Fe2KS2 [I4/mmm, No. 139]; HSE06; formation energy per atom -0.14 eV per atom
Zr2STe3 [P-3m1]; rev-vdW-DF2; volume per atom 28.5 A^3/atom
LuZnPO [R-3m], +1.2% uniaxial strain along [0001]; MACE-MPA-0 (machine-learned potential); volume per atom 16.1 A^3/atom
W2MoS6, sheet; LDA; VBM depth below vacuum 6.05 eV
AgAsF4 [Pmn2_1, No. 31], on the lattice of AgSbF4; PBEsol; calculated E_g 1.88 eV
Fe [Fm-3m, No. 225], spins up-up-down-down; AM05; magnetic moment 0.00 μB per atom [measured: Fe (bcc ferrite (α)): saturation moment per atom 2.22 μB]
wolframite-type MoNiO4, at 10 GPa; PET-OMat-S (machine-learned potential); volume per atom 10.3 A^3/atom
Zn7SrO8 [P3m1, No. 156]; MACE-MPA-0+D3(BJ) (machine-learned potential) (remark: without LO-TO splitting); highest phonon wavenumber at q = 0 (without LO–TO splitting) 528 1/cm